thorium at the coincidence-lattice interface of iridium (111) with the (0001) face of β-phase Si3N4 (A = 1.60 nm² per solute, coincidence lattice of 25:3 surface meshes, azimuthal rotation 30°, Si3N4 strained by 3.2% and 3.2%) was studied in r²SCAN (remark: this method missed its lab check; an idealized interface, with no sites tried inside the Si3N4; includes a transfer of charge that parted faces wouldn't have), where its solute-induced change in the work of separation per solute atom in the Rice-Wang model, solute on the Si3N4 side after fracture (negative = embrittling) equals 2.14 eV and its ΔW_sep (solute on the Si3N4 fracture surface) equals 0.21 J/m2.

Within r²SCAN, H interstitial in amorphous In-Zn-O (In:Zn = 1:3) (charge -1, hydroxyl O bonded to Zn at 2.00 and 2.17 Å and In at 2.33 Å, next O at 1.91 Å from H) (remark: a learned potential made the glass; this method's wavenumbers just missed their lab check) is found to have an O-H stretching vibration wavenumber without anharmonic correction of 3478 cm⁻¹, a d(O–H) of 0.977 Å and a Bader charge of H of 0.58 e.

An O atom (bonded to 1 In and 2 Ga; to 1 In, 1 Ga and 1 Zn without the defect; 2.26 Å from the defect) at interstitial H (charge -1; as a hydroxyl; nearest metals Zn at 2.5 Å, Ga at 2.7 Å, Zn at 2.7 Å, In at 2.8 Å and Zn at 2.8 Å) in non-crystalline InGaZnO4 was studied in r²SCAN (remark: such values missed their lab check; a learned potential made the glass; metals trap two of the electrons, and in HSE06 such forms are almost never as stable as charge +1; includes a lasting rearrangement of the glass), where its ¹⁷O C_Q equals 3.73 MHz and its quadrupolar asymmetry parameter η_Q equals 0.60.

the gas-phase reaction BMe2(SH) → BMe2 + SH was studied in a collision-limit estimate on ωB97M(2)//PBE0-D3(BJ) (remark: not checked against measurements), where its upper limit of log10 k∞ (k∞ in s⁻¹) at 200 °C equals -32.5, its upper limit of log10 k∞ (k∞ in s⁻¹) at 300 °C equals -23.6 and its upper limit of log10 k∞ (k∞ in s⁻¹) at 400 °C equals -17.4.

Within r2SCAN-D4/SMD//B3LYP-D4 with 12 explicit outer waters, the reaction [In(C2O4)(H2O)4]⁺ + C2O4²⁻ ⇌ [In(C2O4)2(H2O)2]⁻ + 2 H2O in aqueous solution (ligand, in any protonation state: oxalate) (remark: the same calculation in ωB97M-V/SMD missed its lab check; the method's mean absolute error on like measurements is 1.9 log units) is found to have a log K for binding at 25 °C of 2.5.

Within r²SCAN, hcp Ru (30-37)[1-210] symmetric tilt grain boundary (remark: not checked against measurements) is found to have a W_sep referenced to bulk-cut surfaces after relaxation of 5.19 J/m2 and a single-crystal cleavage work parallel to the boundary planes of 6.77 J/m2.

Within binary-encounter-Bethe (BEB) theory on Hartree-Fock orbitals with an ωB97M-V threshold, gaseous RhBr(CO)2 (name: bromodicarbonylrhodium) (remark: not checked against measurements; Hartree-Fock's electronic state may differ from DFT's) is found to have a k_iz (Maxwellian, T_e = 2 eV) of 4.2e-16 m³/s, a k_iz (Maxwellian, T_e = 3 eV) of 3.1e-15 m³/s, a k_iz (Maxwellian, T_e = 5 eV) of 1.9e-14 m³/s and a k_iz (Maxwellian, T_e = 10 eV) of 9.4e-14 m³/s.

Within optB88-vdW//r2SCAN+rVV10, the reaction MoOCl4 → MoCl4* + O* on clean Co(0001) (0.84 nm² supercell) (remark: r2SCAN+rVV10 missed its lab check on barriers; other bonds change too; the adsorbed molecule has a nearly broken bond; the path was followed in a higher electronic state) is found to have an activation barrier from the adsorbed state of 0.62 eV.

Within HISS, an Au_Ga center in cubic GaP (overall spin moment 2 μB when the defect charge is 0, 1 μB when it is -1) (remark: the spin is unsure; such values missed their lab check) is found to have a Franck–Condon shift d_FC in charge state 0, from the geometry of charge state -1 of 0.17 eV, a Huang–Rhys factor for lattice relaxation after the charge-state change -1 → 0, evaluated in charge state 0 of 11, an effective phonon frequency ħΩ for charge state 0 in the 0/-1 configuration coordinate diagram of 14 meV, a Franck–Condon shift d_FC in charge state -1, from the geometry of charge state 0 of 0.17 eV, a Huang–Rhys factor for lattice relaxation after the charge-state change 0 → -1, evaluated in charge state -1 of 10 and an effective phonon frequency ħΩ for charge state -1 in the 0/-1 configuration coordinate diagram of 15 meV.

tetragonal (P42/nmc) HfO2 with Sc on 6.25% of the cation sites and W on 3.12% of the cation sites (stress-free, one quasi-random Hf29Sc2WO64 cell) was studied in LDA (remark: the same calculation in r2SCAN+rVV10 missed its lab check; linear only in small fields; functionals disagree widely), where its mean static dielectric constant at fixed strain equals 57.8, its lowest principal low-frequency permittivity at constant strain, electronic plus ionic equals 19.7, its intermediate principal static dielectric constant (strain-clamped) equals 61.4 and its highest principal component of the static clamped-strain permittivity equals 92.2.

Within rev-vdW-DF2, the reaction NH* + O* → OH* + N* on Si-terminated hexagonal MoSi2(10-11) (remark: this method missed its lab check) is found to have an activation energy E_a (reference: reactants adsorbed separately) of 0.94 eV.

the Au-rich antiphase boundary on (1 1 1) with displacement vector 1/2[1 0 0] in fluorite AuAl2 was studied in GGA-PBEsol (remark: not checked against measurements), where its APB formation energy per unit area, elemental Al as the reservoir equals 0.724 J/m2.